First-principles data

Q: What does r2SCAN+D3(BJ) give for C28H14I2N4 (P-1)?
A: The density is 2.059 g/cm³, the mean distance to the nearest neighbour is 1.216 Å, the lattice constant a is 7.424 Å, the lattice constant b is 8.136 Å, the lattice constant c is 9.633 Å and the mean distance from the I site to its first shell of neighbours is 2.086 Å.

Task: estimate the r2SCAN result for Pd5Si3 (Cmmm).
Answer: density 9.001 g/cm³, mean distance to the nearest neighbour 2.509 Å, lattice constant a 6.913 Å, lattice constant b 8.439 Å, lattice constant c 3.899 Å and mean distance from the Pd site to its first shell of neighbours 2.750 Å

Task: estimate the r2SCAN+D3(BJ) result for C10H12As2O8S2 (P-1).
Answer: density 2.215 g/cm³, mean distance to the nearest neighbour 1.209 Å, lattice constant a 6.692 Å, lattice constant b 7.809 Å, lattice constant c 8.437 Å and mean distance from the As site to its first shell of neighbours 1.899 Å

Task: estimate the r2SCAN result for ZrTa2Ti3Sn3 (Amm2).
Answer: density 9.019 g/cm³, mean distance to the nearest neighbour 2.761 Å, lattice constant a 3.806 Å, lattice constant b 12.67 Å, lattice constant c 7.278 Å and mean distance from the Ta site to its 11 nearest neighbours 3.059 Å

Task: estimate the HSE06 result for Cs2CrF4 (I4/mmm) (remark: not the ground state).
Answer: density 4.611 g/cm³, mean distance to the nearest neighbour 2.350 Å, lattice constant a 4.446 Å, lattice constant c 14.35 Å and mean distance from the Cr site to its 6 nearest neighbours 2.141 Å

Q: What does r2SCAN give for AuGeSb (F-43m) (+3% uniaxial strain along [110])?
A: The density is 9.213 g/cm³, the mean distance to the nearest neighbour is 2.801 Å, the shortest distance from Au to its first shell of neighbours is 2.790 Å, the longest distance from Au to its first shell of neighbours is 2.892 Å and the mean transverse strain is -1.219 %.

Task: estimate the PBEsol result for Cu4CoAl5 (P4/mmm).
Answer: density 5.925 g/cm³, mean distance to the nearest neighbour 2.520 Å, lattice constant a 2.926 Å, lattice constant c 14.66 Å and mean distance from the Cu site to its first shell of neighbours 2.656 Å

Task: estimate the PBEsol result for LiPd2In (Fm-3m).
Answer: density 9.128 g/cm³, mean distance to the nearest neighbour 2.704 Å, lattice constant a 6.244 Å and mean distance from the Li site to its 8 nearest neighbours 2.704 Å

Task: estimate the r2SCAN result for cubic K2SnCl6 (Fm-3m) (-2% biaxial strain in the (001) plane).
Answer: density 2.779 g/cm³, mean distance to the nearest neighbour 2.665 Å, shortest distance from Sn to its first shell of neighbours 2.430 Å, longest distance from Sn to its first shell of neighbours 2.452 Å and strain normal to the (001) plane 2.004 %
As measured, unstrained K2SnCl6 (cubic I1_1, Fm-3m) has a density of 2.7 g/cm³.

Task: estimate the PBEsol result for Ti4Pt5Al (P4/mmm).
Answer: density 13.42 g/cm³, mean distance to the nearest neighbour 2.716 Å, lattice constant a 2.792 Å, lattice constant c 18.95 Å and mean distance from the Pt site to its 8 nearest neighbours 2.737 Å

Q: What does r2SCAN give for V3Mn4Ge (R-3m) (remark: doubtful)?
A: The density is 6.791 g/cm³, the mean distance to the nearest neighbour is 2.577 Å, the lattice constant a is 4.246 Å, the lattice constant c is 20.92 Å and the mean distance from the Ge site to its 14 nearest neighbours is 2.775 Å.

Q: What does r2SCAN give for Ta2IrCo3Ni2 (Cmmm)?
A: The density is 14.13 g/cm³, the mean distance to the nearest neighbour is 2.549 Å, the lattice constant a is 7.246 Å, the lattice constant b is 7.406 Å, the lattice constant c is 3.716 Å and the mean distance from the Ir site to its 12 nearest neighbours is 2.627 Å.